First-principles data

Q: What does r2SCAN give for Ca2Ag(PO4)2 (P-1)?
A: The calculated band gap Eg is 0.76 eV.